First-principles data

- Pd5GaP in P4/mmm: DFT (r2SCAN) (remark: has imaginary modes) most negative vibrational frequency of the lattice -20 1/cm, ω_max 343 1/cm